Computed values

When RaBiO3 in C2/m is calculated with r2SCAN, the average QTAIM charge of Ra is 1.63 e, the average QTAIM charge of Bi is 2.25 e and the average QTAIM charge of O is -1.29 e. We ran r2SCAN on La5Fe2B6 in R-3m, no. 166 and found that its average QTAIM charge of La is 0.75 e, its average QTAIM charge of Fe is -0.29 e and its average QTAIM charge of B is -0.53 e. We ran r2SCAN+rVV10 on La2RhAgBi4 in P-4m2, no. 115 and found that its average QTAIM charge of La is 1.48 e, its average QTAIM charge of Rh is -0.77 e, its average QTAIM charge of Ag is -0.29 e and its average QTAIM charge of Bi is -0.47 e. When C16H12ClNOS in P-1, no. 2 is calculated with r2SCAN+rVV10, the average QTAIM charge of C is 0.09 e, the average QTAIM charge of H is 0.10 e, the average QTAIM charge of O is -1.23 e, the average QTAIM charge of N is -1.33 e, the average QTAIM charge of S is 0.16 e and the average QTAIM charge of Cl is -0.27 e. When BaRhAs in P213, no. 198 is calculated with r2SCAN+rVV10, the average QTAIM charge of Ba is 1.25 e, the average QTAIM charge of Rh is -0.67 e and the average QTAIM charge of As is -0.58 e. We ran r2SCAN+rVV10 on C24H34Cl4N2O4Ti in P-1, no. 2 and found that its average QTAIM charge of N is -1.27 e, its average QTAIM charge of H is 0.08 e, its average QTAIM charge of Ti is 2.21 e, its average QTAIM charge of C is 0.21 e, its average QTAIM charge of O is -1.19 e and its average QTAIM charge of Cl is -0.66 e. We ran r2SCAN+rVV10 on K2VTe3 in P-1, no. 2 and found that its average QTAIM charge of K is 0.81 e, its average QTAIM charge of V is 1.16 e and its average QTAIM charge of Te is -0.93 e. When Cu2ZnSbS4 in I-42m, no. 121 is calculated with r2SCAN, the average QTAIM charge of Cu is 0.56 e, the average QTAIM charge of Zn is 0.93 e, the average QTAIM charge of Sb is 1.28 e and the average QTAIM charge of S is -0.83 e.